Calculated properties

At the r2SCAN meta-GGA level, Zr3CoZn [I4mm] shows a formation enthalpy of -0.23 eV atom⁻¹. According to r2SCAN meta-GGA, Zn3ZrO5 [Pc] has a formation enthalpy of -2.31 eV atom⁻¹. At the r2SCAN meta-GGA level, Co3Fe9Pt4 [Pm-3m] shows a formation enthalpy of -0.18 eV atom⁻¹. According to r2SCAN meta-GGA, BaCuO5Ru [P4_2/mmc] has a formation enthalpy of -1.48 eV atom⁻¹.